DFT (PBEsol) run on Zr₄Co₃NiSi₄ (zirconium cobalt nickel silicide) (Pm, #6) finished: cell volume per atom = 14.4 Å^3/atom